Computed values

triclinic NH4FeBr3 (No. 1) | r2SCAN+U+rVV10 and HSE06 | highest polar longitudinal frequency: 3447 cm-1
Sr2HfO4 (I41/acd) | HSE06 hybrid DFT | electronic permittivity: 3.60 | refractive index: 1.90 | birefringence: 0.015 | reflectance below the gap: 0.096 | electronic polarisability: 11.7 Å³ per formula unit
tetragonal Bi2O2Te (bismuth oxytelluride) (No. 139), p-type transport | HSE06 + spin-orbit coupling | highest power factor over relaxation time (300 K): 22 ×10¹⁰ W/(m K² s) | highest power factor over relaxation time (600 K): 38 ×10¹⁰ W/(m K² s) | highest power factor over relaxation time (900 K): 49 ×10¹⁰ W/(m K² s)
tetragonal copper manganese arsenide (No. 129) | r2SCAN meta-GGA | nearest neighbours (Mn–As): 2.49 Å | nearest neighbours (Cu–As): 2.51 Å
monoclinic La5YN6 (No. 12) | r2SCAN + spin-orbit coupling (remark: The undoped crystal's own electrons and holes change the coefficient by 10 μV/K or more up to 10¹⁸ per cm³ at 300 K, up to 10²⁰ at 600 K and up to 10²⁰ at 900 K, and the second set's often at heavier doping and lower temperature too. Those values, of which some even have their sign reversed, hang on the gap, and on giving electrons and holes the same relaxation time. r2SCAN usually makes a gap too narrow. HSE06 gives these bands a gap of 0.74 eV) | undoped conductivity over relaxation time (300 K): 0.030 ×10¹⁸ per Ω m s | undoped conductivity over relaxation time (600 K): 1.0 ×10¹⁸ per Ω m s | undoped conductivity over relaxation time (900 K): 4.3 ×10¹⁸ per Ω m s
LiSr2Be(B2O5)(BO3) (P21/c) | r2SCAN meta-GGA | rms displacement along one axis at 0 K (Li): 0.086 Å | rms displacement along one axis at 0 K (Sr): 0.042 Å | rms displacement along one axis at 0 K (Be): 0.060 Å | rms displacement along one axis at 0 K (B): 0.054 Å | rms displacement along one axis at 0 K (O): 0.060 Å
orthorhombic PbLa3VO8 (No. 63), T = 300 K | r2SCAN meta-GGA | frequency below which heat is carried in 100 nm grains (50%): 64 cm-1 | frequency below which heat is carried in 100 nm grains (90%): 356 cm-1
orthorhombic SiO2 (silicon dioxide) (No. 20) | r2SCAN meta-GGA | elastic constant (C44): 34.7 GPa | elastic constant (C55): 26.1 GPa | elastic constant (C66): 15.4 GPa
monoclinic KAlF4 (potassium aluminum tetrafluoride) (No. 11) | r2SCAN meta-GGA | vibrational free energy (50 K): 58 meV/atom | vibrational free energy (100 K): 56 meV/atom | vibrational free energy (200 K): 45 meV/atom | vibrational free energy (298 K): 26 meV/atom | vibrational free energy (600 K): -69 meV/atom | vibrational free energy (1000 K): -253 meV/atom
orthorhombic ZnSnAsP (No. 24), T = 600 K | r2SCAN meta-GGA | frequency below which heat is carried in 100 nm grains (50%): 56 cm-1 | frequency below which heat is carried in 100 nm grains (90%): 115 cm-1
monoclinic BaSn2O3 (No. 15), p-type transport | r2SCAN + spin-orbit coupling | Seebeck coefficient at 900 K (doping 1e+18 per cm³): 667 μV/K | Seebeck coefficient at 900 K (doping 1e+19 per cm³): 473 μV/K | Seebeck coefficient at 900 K (doping 1e+20 per cm³): 277 μV/K | Seebeck coefficient at 900 K (doping 1e+21 per cm³): 100 μV/K
monoclinic ordered CdSnAs0.5P1.5 (No. 5), p-type transport | r2SCAN + spin-orbit coupling (remark: The undoped crystal's own electrons and holes change the coefficient by 10 μV/K or more up to 10¹⁸ per cm³ at 900 K, and the second set's often at heavier doping and lower temperature too. Those values hang on the gap, and on giving electrons and holes the same relaxation time. r2SCAN usually makes a gap too narrow. HSE06 gives these bands a gap of 0.99 eV) | highest power factor over relaxation time (300 K): 11 ×10¹⁰ W/(m K² s) | highest power factor over relaxation time (600 K): 37 ×10¹⁰ W/(m K² s) | highest power factor over relaxation time (900 K): 65 ×10¹⁰ W/(m K² s)
SrCaLaBiO6 (Pc) | r2SCAN meta-GGA | strongest Raman line: 610 cm-1 | strongest Raman line percent of area: 41 | strongest Raman line efficiency: 410 ×10⁻⁹ per cm per sr | total Raman efficiency: 1000 ×10⁻⁹ per cm per sr | mean electronic permittivity: 4.16
Th2N2S (P-3m1) | r2SCAN + spin-orbit coupling | undoped Seebeck coefficient with scattering by density of states (900 K): -702 μV/K
orthorhombic Al2VO5 (No. 63) | r2SCAN+U (remark: without LO-TO splitting) | top optical phonon: 912 cm⁻¹
monoclinic Ba2Ho(BO3)2Cl (No. 11), T = 300 K | r2SCAN meta-GGA | median free path (heat carriers): 16 nm | median speed (heat carriers): 2.2 km/s | median lifetime (heat carriers): 6.0 ps